crystal, symmetry, case, functional, remark, result
CaNi2Si, P63/mmc, -, r2SCAN+rVV10, -, shear modulus 45 GPa; Young's modulus 116 GPa
InSbSi2Te6, P312, -, r2SCAN+rVV10, -, volume 32 Å³/atom
TlPt2S3, #164, -, HSE06, -, volume 23 Å³/atom
V4AlC3 MAX phase, P63/mmc, dilute Si solute, r2SCAN, -, heat of solution of Si on C's site 3.53 eV; heat of solution of Si on C's site at saturation 3.88 eV; change of volume by one atom of Si on C's site 10.2 Å³
ZnO, F-43m, Ni on Zn's site, "r2SCAN, against HSE06's band edges", -, "defect's donor level, below the conduction-band bottom 0.98 eV; defect's deepest level, from the nearer band edge 0.98 eV"
Cs4SrBr6, #167, -, r2SCAN+rVV10, -, bulk modulus 14 GPa
Ca2GdO3, #164, interstitial phosphorus, r2SCAN, "with one O atom pushed out of its site, with the framework broken", binding energy of one added P atom -0.41 eV
HfZr3O8, #2, -, HSE06, -, calculated least direct gap 5.37 eV